Computed values

1. CoAgRu6 (space group P2/m): PBEsol+DMFT largest persistent d-electron local moment in the paramagnet 0.984 Bohr magnetons, maximum instantaneous local moment of a d shell 1.700 Bohr magnetons, m*/m_band 1.788
2. titanium niobium germanide (Ti2Nb2Ge3) (space group #166): PBEsol+DMFT largest persistent d-electron local moment in the paramagnet 0.070 Bohr magnetons, maximum instantaneous local moment of a d shell 1.705 Bohr magnetons, m*/m_band 1.141
3. Sn-Ni compound SnNi3 (space group #139): PBEsol+DMFT largest persistent d-electron local moment in the paramagnet 0.144 Bohr magnetons, maximum instantaneous local moment of a d shell 0.986 Bohr magnetons, m*/m_band 1.550
4. SnB2VO6 (space group #148), -2.4% strain along [0001], no Poisson relaxation: PBEsol+DMFT largest persistent d-electron local moment in the paramagnet 0.997 Bohr magnetons, maximum instantaneous local moment of a d shell 1.530 Bohr magnetons